Computed values

Within harmonic transition-state theory on r²SCAN+rVV10//rev-vdW-DF2, the dissociation of SiHN(C(CH3)(NCH3))(CH3)* into SiN(C(CH3)(NCH3))(CH3)* and H* on Ni(111) (remark: the same calculation in rev-vdW-DF2 missed its lab check on barriers) is found to have a 200 °C forward rate constant, log10(k/s⁻¹) of 8.6, a 300 °C forward rate constant, log10(k/s⁻¹) of 9.2, a 400 °C forward rate constant, log10(k/s⁻¹) of 9.7 and a common logarithm of the rate constant of the back reaction in s⁻¹ per site, at 300 °C and unit coverages of 6.9.
Within ωB97M-V/C-PCM//B3LYP-D4, the Si–N bond-breaking reaction between OH⁻ and Si(NH2)2-NH in the Si3N4 model ring Si(NH2)2NH(SiH2NH)2 under aqueous conditions (plus 3 explicit H2O, etchant conc. 1 M, proceeding associatively on a path other than the lowest found) (remark: this method missed its lab check; ωB97M-V's Si-N barriers are far below those from measured etch rates) is found to have a largest free energy barrier at 25 °C measured from the reactants or any preceding minimum of 89.4 kJ mol⁻¹.